{"compound": "cubic CdTe", "system": "Ru_Cd, charge +2, atom: Cd with 4 Te at 2.81 to 2.97 Å, 4.6 Å from the defect", "method": "HSE06 ΔSCF on r2SCAN geometries", "remark": "such values missed their lab check, which had only other elements", "Cd 3d core-level shift relative to the perfect crystal [eV]": 0.53}